r²SCAN gives AuAg2La2 (Amm2, orthorhombic) a computed bandgap energy of 0.00 eV.

r²SCAN gives Sc2ZrS (R3m) an absorption cross section per unit volume of a small sphere in water from 400 to 700 nm of 20 μm²/μm³ and an absorption cross section per unit volume of a small sphere in water from 700 to 1350 nm of 5.7 μm²/μm³.

r2SCAN+rVV10 gives UY3Na4Se8 (R-3m, rhombohedral) a net magnetization of 0.00 μ_B/atom.

r²SCAN predicts that NaCl-type TbAs has an imaginary part of the interband dielectric function at 3 eV of 9.3 and an imaginary part of the interband dielectric function at 5 eV of 9.4.